RbCOF3 (space group P2_1/c) (element: C, hole: whole) was studied in r2SCAN, with a whole hole, where its first inflection of the C K edge with a whole hole equals 294.2 eV, its first peak of the C K edge with a whole hole equals 294.6 eV, its cross-section at the first peak of the C K edge with a whole hole equals 24.306 Mb and its tallest peak of the C K edge with a whole hole equals 294.6 eV. Y2O2(CN2) (space group P-3m1) (element: C, hole: whole) was studied in r2SCAN, with a whole hole, where its first inflection of the C K edge with a whole hole equals 287.6 eV, its first peak of the C K edge with a whole hole equals 288.0 eV, its cross-section at the first peak of the C K edge with a whole hole equals 14.092 Mb and its tallest peak of the C K edge with a whole hole equals 288.0 eV.